{"formula": "TiMnRh2", "sg": "P4/mmm", "xc": "HSE", "mean density of states in a window of roughly ±0.2 eV centred on E_F [states/eV per atom]": 0.136, "spin polarisation near the Fermi level [%]": 28.86, "largest local magnetic moment (spin contribution) [μB]": 4.263}
{"formula": "SnAuAs", "sg": "P3m1", "case": "(11-20) surface, 5.9 Å thick film", "xc": "r²SCAN", "mean density of states in a window of roughly ±0.2 eV centred on E_F [states/eV per atom]": 0.267}